Calculated properties

[PBE+D3(BJ)] Ti3F6Br5Cl in C2, no. 5 (remark: doubtful: the cell and its end members may not have kept one structure): formation energy referenced to the Cmmm phases of TiF2Cl2 and TiF2Br2 = 0.315 meV per atom
[PW91] Ti3F6Br2Cl4 in C2/m, no. 12 (remark: doubtful: it includes the strain energy of another functional's geometry): formation energy referenced to the Cmmm phases of TiF2Cl2 and TiF2Br2 = -0.027 meV per atom